Simulation summary

HSE gives TiGeO4 (Cmmm) (+0.75% uniaxial strain along [001]) a theoretical band gap of 2.85 eV.
r2SCAN+D3(BJ)-ATM predicts that ordered Cd$_{0.2}$Zn$_{0.8}$S$_{0.4}$Se$_{0.6}$ (R3m) has an electron effective mass of 0.14 electron masses.
optB88-vdW predicts that Al$_3$NiW$_2$ (R$\bar{3}$m) has a density of states within about 0.4 eV of the Fermi level of 0.384 states/eV per atom.
r²SCAN gives HfNiSi$_3$Zr (Amm2) (remark: without LO-TO splitting) a highest zone-center phonon of 378 cm⁻¹.